DFT results

Si–Si backbond rupture by OH⁻ in an aqueous medium at a Si(111) site modeled as a SiH-Si corner of a Si10 cage with H termination, 3 additional explicit water molecules, 1 M etchant, direct pathway without adduct formation | ωB97M-V/SMD//B3LYP-D4 (remark: this method missed its lab check) | ΔE‡_elec(gas) contribution to ΔG‡ (25 °C): -78.5 kJ mol⁻¹ | continuum solvation correction ΔΔG_solv to the free-energy barrier at 25 °C: 83.1 kJ mol⁻¹ | zero-point energy contribution to the Gibbs free energy of activation at 25 °C: 4.1 kJ mol⁻¹ | thermal enthalpy contribution to the Gibbs free energy of activation at 25 °C: -2.3 kJ mol⁻¹ | −TΔS‡ at 25 °C: 60.8 kJ mol⁻¹
Si–N bond cleavage by aqueous H₂F₃⁻ in the silicon nitride cluster model Si(NH₂)₃-N(SiH₃)₂, plus 3 explicit H2O, etchant conc. 1 M, proceeding associatively | ωB97M-V/SMD//B3LYP-D4 (remark: this method missed its lab check; probably overstates the barrier, as another protonated group would leave first; ωB97M-V's Si-N barriers are far below those from measured etch rates) | ΔE‡_elec(gas) contribution to ΔG‡ (25 °C): 137.5 kJ mol⁻¹ | continuum solvation correction ΔΔG_solv to the free-energy barrier at 25 °C: -30.3 kJ mol⁻¹ | zero-point energy contribution to the Gibbs free energy of activation at 25 °C: -18.1 kJ mol⁻¹ | thermal enthalpy contribution to the Gibbs free energy of activation at 25 °C: 5.2 kJ mol⁻¹ | −TΔS‡ at 25 °C: -15.0 kJ mol⁻¹
the aqueous cleavage of the Si-H bond of SiH(SiH3)2-H (a cluster model of silicon) by water (helped by NH3), 3 further explicit waters, etchant at 1 mol/L, associative path | ωB97M-V/SMD//B3LYP-D4 (remark: this method missed its lab check) | ΔE‡_elec(gas) contribution to ΔG‡ (25 °C): 84.2 kJ mol⁻¹ | continuum solvation correction ΔΔG_solv to the free-energy barrier at 25 °C: -36.2 kJ mol⁻¹ | zero-point energy contribution to the Gibbs free energy of activation at 25 °C: -4.0 kJ mol⁻¹ | thermal enthalpy contribution to the Gibbs free energy of activation at 25 °C: -0.2 kJ mol⁻¹ | −TΔS‡ at 25 °C: 50.6 kJ mol⁻¹
nucleophilic cleavage by F⁻ of the Si–N bond in the Si(NH₂)(OH)₂-NH₂ cluster model of Si3N4 in aqueous media, plus 3 explicit H2O, etchant conc. 1 M, proceeding associatively | ωB97M-V/SMD//B3LYP-D4 (remark: this method missed its lab check; ωB97M-V's Si-N barriers are far below those from measured etch rates) | ΔE‡_elec(gas) contribution to ΔG‡ (25 °C): -78.7 kJ mol⁻¹ | continuum solvation correction ΔΔG_solv to the free-energy barrier at 25 °C: 58.4 kJ mol⁻¹ | zero-point energy contribution to the Gibbs free energy of activation at 25 °C: 18.1 kJ mol⁻¹ | thermal enthalpy contribution to the Gibbs free energy of activation at 25 °C: -7.1 kJ mol⁻¹ | −TΔS‡ at 25 °C: 67.9 kJ mol⁻¹
the aqueous cleavage of the Ge-Si bond of Ge(GeH3)(SiH3)(OH)-SiH3 (a cluster model of SiGe) by HF2⁻, 3 further explicit waters, etchant at 1 mol/L, direct path with no adduct | ωB97M-V/SMD//B3LYP-D4 (remark: this method missed its lab check; rough, as its top isn't a saddle; ωB97M-V's barriers for Ge and SiGe are far above those from measured etch rates) | ΔE‡_elec(gas) contribution to ΔG‡ (25 °C): 5.2 kJ mol⁻¹ | continuum solvation correction ΔΔG_solv to the free-energy barrier at 25 °C: 73.4 kJ mol⁻¹ | zero-point energy contribution to the Gibbs free energy of activation at 25 °C: 6.0 kJ mol⁻¹ | thermal enthalpy contribution to the Gibbs free energy of activation at 25 °C: -1.6 kJ mol⁻¹ | −TΔS‡ at 25 °C: 59.7 kJ mol⁻¹
hydrolytic cleavage of the silicon–nitrogen bond of the SiCN model compound Si(OH)₃-NHCH₃ by H2O in an aqueous medium, microsolvated by 3 additional waters, in pure water, associative channel | ωB97M-V/SMD//B3LYP-D4 (remark: this method missed its lab check; ωB97M-V's Si-N barriers are far below those from measured etch rates) | ΔE‡_elec(gas) contribution to ΔG‡ (25 °C): -15.9 kJ mol⁻¹ | continuum solvation correction ΔΔG_solv to the free-energy barrier at 25 °C: 1.2 kJ mol⁻¹ | zero-point energy contribution to the Gibbs free energy of activation at 25 °C: 16.1 kJ mol⁻¹ | thermal enthalpy contribution to the Gibbs free energy of activation at 25 °C: -6.0 kJ mol⁻¹ | −TΔS‡ at 25 °C: 56.3 kJ mol⁻¹
the aqueous cleavage of the Si-O bond of Si(CH3)(OH)2-OSiH3 (a cluster model of a low-k organosilicate) by water (helped by H3PO4), 3 further explicit waters, etchant at 1 mol/L, associative path | ωB97M-V/SMD//B3LYP-D4 (remark: this method missed its lab check) | ΔE‡_elec(gas) contribution to ΔG‡ (25 °C): 42.5 kJ mol⁻¹ | continuum solvation correction ΔΔG_solv to the free-energy barrier at 25 °C: -1.6 kJ mol⁻¹ | zero-point energy contribution to the Gibbs free energy of activation at 25 °C: 0.4 kJ mol⁻¹ | thermal enthalpy contribution to the Gibbs free energy of activation at 25 °C: 0.4 kJ mol⁻¹ | −TΔS‡ at 25 °C: 52.5 kJ mol⁻¹
Zr–N bond scission in Zr(OH)₃-NH₂ (oxidized Zr nitride surface cluster) by aqueous HF in the presence of H₃O⁺, extra explicit H2O: 3, etchant: 1 mol/L, preassociated, pathway: metal binds incoming ligand first | ωB97M-V/SMD//B3LYP-D4 (remark: this method missed its lab check; the metal has fewer neighbors than in many solids, so may react far more easily than its film; the metal may hold too few waters; ωB97M-V's barriers on metals are below measured ones) | ΔE‡_elec(gas) contribution to ΔG‡ (25 °C): 33.8 kJ mol⁻¹ | continuum solvation correction ΔΔG_solv to the free-energy barrier at 25 °C: -10.7 kJ mol⁻¹ | zero-point energy contribution to the Gibbs free energy of activation at 25 °C: 10.6 kJ mol⁻¹ | thermal enthalpy contribution to the Gibbs free energy of activation at 25 °C: -5.5 kJ mol⁻¹ | −TΔS‡ at 25 °C: 15.0 kJ mol⁻¹